Computed values

DFT-r2SCAN predicts that an O atom (of a hydroxyl; neighbours Zn at 1.95 Å (which has 3 O), In at 2.13 Å (4 O); H at 0.974 Å; 0.97 Å from the defect) at an O vacancy holding two H (charge +2; as one H on metal and a hydroxyl; the missing O was bonded to 2 In and 1 Ga; nearest metals Ga at 1.7 Å, In at 2.0 Å, In at 2.3 Å, In at 3.6 Å and Zn at 4.6 Å) in low-density amorphous InGaZnO4 (4.75 g/cm³) (remark: not checked against measurements; a learned potential made the glass; without the cell's charged background, about 0.2 eV higher per unit of positive charge; with the core hole its sign may differ) has an initial-state O 1s binding-energy shift (relative to its element's mean in the defect-free film) of 1.04 eV and an initial-state O 1s binding-energy shift (relative to the same atom without the defect) of 1.31 eV. DFT-r2SCAN gives an O atom (neighbours Zn at 1.86 Å (which has 4 O), Zn at 1.87 Å (3 O), Zn at 1.95 Å (4 O); 2.81 Å from the defect) at an O vacancy holding two H (charge 0; as two H on metals; the missing O was bonded to 4 Zn; nearest metals Zn at 1.7 Å, Zn at 1.8 Å, Zn at 2.8 Å, Zn at 2.9 Å and Zn at 3.7 Å) in a-GaZnO (Ga:Zn = 1:5) (remark: not checked against measurements; a learned potential made the glass; with the core hole its sign may differ) an initial-state O 1s binding-energy shift (relative to its element's mean in the defect-free film) of -0.47 eV and an initial-state O 1s binding-energy shift (relative to the same atom without the defect) of -0.94 eV.